Simulation summary

Calculations on the Ca_{Hf}-Zr_{Hf} complex in baddeleyite-type HfO2 (charge -1, spin 1/2, about C1 symmetry, nucleus: Hf with 7 O at 1.97 to 2.27 Å, 2.12 Å from the atom with the most spin) with PBEsol on HSE06 geometries (remark: this charge is never the stable one) yield a net spin on the atom (in its Voronoi cell) of -0.008 electrons.
Calculations on the point defect Pt_{i} in 4H-SiC (4H polytype, charge -1, spin 1/2, about C1 symmetry, nucleus: Si with 2 C at 1.81 to 1.85 Å, 1 Pt at 2.13 Å and 2 Si at 2.54 to 2.57 Å, with the most spin) with PBEsol on HSE06 geometries yield a net spin on the atom (in its Voronoi cell) of 0.274 electrons.